{"compound": "PdSrF6", "space_group": "#225", "method": "HLE17", "remark": "doubtful", "electron effective mass [m_0]": 2.15}
{"compound": "SnCa2S3", "space_group": "#71", "method": "r²SCAN", "remark": "doubtful: the cell's symmetry or starting geometry may have kept it from a lower structure", "electron effective mass [m_0]": 0.21}
{"compound": "Sn2OBr2", "space_group": "#12", "method": "mBEEF", "electron effective mass [m_0]": 0.55}
{"compound": "Na6S2Se", "space_group": "#139", "method": "GGA-PBEsol", "electron effective mass [m_0]": 0.26}
{"compound": "NbK3Se4", "space_group": "#217", "method": "HSE", "electron effective mass [m_0]": 0.94}
{"compound": "VK3S2Se2", "space_group": "#35", "method": "r²SCAN", "electron effective mass [m_0]": 3.87}
{"compound": "Cs2HfCl4Br2", "space_group": "I4/mmm", "method": "r²SCAN", "remark": "doubtful", "electron effective mass [m_0]": 1.83}
{"compound": "AlNaS2", "space_group": "#164", "method": "DFT-LDA", "electron effective mass [m_0]": 0.46}
{"compound": "strontium plumbate (SrPbO3)", "space_group": "#140", "method": "AM05", "remark": "doubtful: the gap is so narrow that the bands may be inverted", "electron effective mass [m_0]": 0.19}
{"compound": "AgMn2GaTe4", "space_group": "I-42m", "method": "GGA-PBEsol", "electron effective mass [m_0]": 0.74}
{"compound": "InAlY2Br8", "space_group": "#2", "method": "v2-sregTM", "remark": "doubtful", "electron effective mass [m_0]": 1.06}
{"compound": "GaInSe2I2", "space_group": "#8", "method": "r2SCAN+D3(BJ)", "electron effective mass [m_0]": 0.36}